DFT results

crystal; space group; theory; result; experiment
VO (vanadium monoxide); R-3; r²SCAN; "density ρ 5.53 g/cm^3; cohesive energy 6.00 eV atom⁻¹"; "VO (cubic, Fm-3m): cohesive energy = 6.1555 eV per atom (0 K); VO (rock-salt, Fm-3m): density = 5.758 g/cm³ (287 K)"
(NH4)3CsSn4F12; P1; r²SCAN; "density ρ 3.41 g/cm^3; signed distance to the hull of all other phases (positive above) 9 meV per atom; cohesive energy 3.71 eV atom⁻¹"; -
GaCl2F; Immm; r²SCAN+rVV10; "density ρ 3.50 g/cm^3; signed distance to the hull of all other phases (positive above) 19 meV per atom; cohesive energy 3.51 eV atom⁻¹"; -
MnSn3O8; Cmmm; r²SCAN+rVV10; "density ρ 6.62 g/cm^3; signed distance to the hull of all other phases (positive above) 39 meV per atom; cohesive energy 5.00 eV atom⁻¹"; -
Ca11ZnC24; Pm; r²SCANh; "density ρ 2.28 g/cm^3; signed distance to the hull of all other phases (positive above) 159 meV per atom"; -
Ca3Al2Si3O12 garnet; -; r²SCAN; "density ρ 3.60 g/cm^3; signed distance to the hull of all other phases (positive above) -28 meV per atom; cohesive energy 6.38 eV atom⁻¹"; density = 3.5 g/cm³ (grossular garnet, specific gravity of mineral)
Ca3LaH9; P-3m1; r²SCAN; "density ρ 2.72 g/cm^3; cohesive energy 3.04 eV atom⁻¹"; -
Mn2Rh4GaBi2; Cmcm; r²SCAN; "density ρ 9.51 g/cm^3; cohesive energy 4.25 eV atom⁻¹; density of states at the Fermi energy 0.472 per eV per atom"; -
V12WN3; P-1; r²SCAN; "density ρ 7.25 g/cm^3; signed distance to the hull of all other phases (positive above) 16 meV per atom; cohesive energy 5.52 eV atom⁻¹; density of states at the Fermi energy 0.58 per eV per atom"; -
ordered In0.5Al0.5F2; C2/c; r²SCAN; "density ρ 4.50 g/cm^3; signed distance to the hull of all other phases (positive above) 20 meV per atom; cohesive energy 4.76 eV atom⁻¹"; -
Lu2Co3Ga; P63/mmc; r²SCAN; "density ρ 10.59 g/cm^3; signed distance to the hull of all other phases (positive above) -9 meV per atom; cohesive energy 4.63 eV atom⁻¹; density of states at the Fermi energy 0.57 per eV per atom"; -
Ti16Ge5N12; P-6m2; r²SCAN; "density ρ 5.77 g/cm^3; signed distance to the hull of all other phases (positive above) 24 meV per atom; cohesive energy 6.15 eV atom⁻¹; density of states at the Fermi energy 0.44 per eV per atom"; -
CaY6Mn5O18; P21; r²SCAN+U; "density ρ 5.40 g/cm^3; signed distance to the hull of all other phases (positive above) 41 meV per atom"; -
ZnBe(CN2)2; I-42d; r²SCAN; "density ρ 2.88 g/cm^3; signed distance to the hull of all other phases (positive above) 22 meV per atom; cohesive energy 5.31 eV atom⁻¹"; -
TiMoAl6; Cmmm; r²SCAN; "density ρ 4.19 g/cm^3; cohesive energy 4.39 eV atom⁻¹; density of states at the Fermi energy 0.216 per eV per atom"; -
DyCuO2; P63/mmc; r²SCAN; "density ρ 7.01 g/cm^3; signed distance to the hull of all other phases (positive above) 24 meV per atom"; -
Ta (tantalum); P6/mmm; r²SCAN; "density ρ 16.11 g/cm^3; signed distance to the hull of all other phases (positive above) 123 meV per atom; cohesive energy 7.84 eV atom⁻¹; density of states at the Fermi energy 0.84 per eV per atom"; "Ta (Im-3m): cohesive energy = 185 kcal/mol (heat of atomization); Ta (cubic, Im-3m): density = 16.6 g/cm³"
Cs2RbBi2Ta3O12; P2_1/m; r²SCAN+rVV10; "density ρ 6.48 g/cm^3; signed distance to the hull of all other phases (positive above) 71 meV per atom; cohesive energy 5.77 eV atom⁻¹"; -
In2Se3 (indium(III) selenide); P2_1/c; r²SCAN+rVV10; "density ρ 5.87 g/cm^3; signed distance to the hull of all other phases (positive above) 5 meV per atom; cohesive energy 3.35 eV atom⁻¹"; "In2Se3 (P63/mmc): density = 5.67 g/cm³; In2Se3 (phase not stated): cohesive energy = 3.05 eV per atom (heats of formation)"
CuScHf2N4; P6_3/mmc; r²SCAN; "density ρ 8.67 g/cm^3; signed distance to the hull of all other phases (positive above) 25 meV per atom; cohesive energy 6.59 eV atom⁻¹"; -
MgHf2O5; Cmcm; r²SCAN; "density ρ 7.23 g/cm^3; signed distance to the hull of all other phases (positive above) 42 meV per atom; cohesive energy 7.13 eV atom⁻¹"; -
GeSiSe3; C2/m; r²SCAN+D4; "density ρ 4.40 g/cm^3; signed distance to the hull of all other phases (positive above) 59 meV per atom"; -
Cu2MgRe2Cl12; P2; r²SCAN+rVV10; "density ρ 4.09 g/cm^3; signed distance to the hull of all other phases (positive above) 70 meV per atom; cohesive energy 3.50 eV atom⁻¹"; -
Sc4Ir3Sn; P4/mmm; PBEsol; "density ρ 10.39 g/cm^3; signed distance to the hull of all other phases (positive above) 89 meV per atom; density of states at the Fermi energy 0.44 per eV per atom"; -